Computed values

trigonal ScCu2GaO4 (P-3m1), at 12 GPa / PBEsol / wavenumber of the lowest-lying optical phonon at the Brillouin zone centre (negative if imaginary): 36.13 cm⁻¹
tetragonal ScPtAu (I4mm) / PBEsol / heat of formation: -0.91 eV/atom
HfGeO4 (I41/amd) / PBEsol / CBM effective mass: 0.44 m_e
cubic Nb6IrSn (Pm-3) / PET-MAD-S 1.6 (machine-learned potential) (remark: without LO-TO splitting) / highest-frequency Γ mode without LO–TO splitting: 242 cm⁻¹
rhombohedral In3Al2AsSb4 (R3m), (0001) biaxial strain, ε_∥ = -1.5%, ε_⊥ = 0 / HSE06 / calculated min. direct gap: 0.407 eV
monoclinic TeSe2 (C2), -1% uniaxial strain parallel to [010] / HSE06+D3 / wavenumber of the lowest-lying optical phonon at the Brillouin zone centre (negative if imaginary): 96.35 cm⁻¹
orthorhombic Na2ScF5 (Immm), at 6 GPa / MACE-MPA-0 (machine-learned potential) / volume per atom: 13.6 Å3/atom
tetragonal La2MnZnN (P4/mmm) / HSE06 / speed of sound (shear waves, polycrystal): 2.812 km/s / Debye characteristic temperature from elastic data: 332.4 K
rhombohedral Li4AgCl5 (R3m), -1% uniaxial strain parallel to [1-100] / r²SCAN / total energy per atom referenced to zero strain: 0.133 meV atom⁻¹ / σ_uniaxial (tensile > 0): -0.194 GPa
hexagonal LiBa2AgAs2 (P-6m2) / mTASK / CBM effective mass: 0.11 m_e
BaScPt2Zn (I-4m2) / BEEF-vdW / heat of formation: -0.85 eV/atom
trigonal Pd2AuAgSn (P3m1) / PBEsol / volume per atom: 18.4 Å3/atom
orthorhombic CsAuHgTe2 (Cmme) / PBEsol / heat of formation: -0.43 eV/atom
trigonal Sn3Ge8Pb (P3m1) / LDA / wavenumber of the lowest-lying optical phonon at the Brillouin zone centre (negative if imaginary): 28.06 cm⁻¹
PbGeSi4 (Imm2) / r²SCAN / volume per atom: 23.3 Å3/atom
In4RhCu (I422) / MACE-MPA-0 (machine-learned potential) / heat of formation: -0.21 eV/atom